Simulation summary

We ran WC on ScFeSi (space group P-62m) and found that its DOS near E_F (about ±0.4 eV) is 0.747 states/eV per atom, its spin polarisation in the vicinity of the Fermi level is -8.98 % and its maximum site-projected spin moment is 0.319 μB.
When a freestanding sheet of ordered GaSe0.5S0.5 (space group R3m) (1 layer) is calculated with LDA (remark: doubtful), the electron affinity (EA) is 3.82 eV.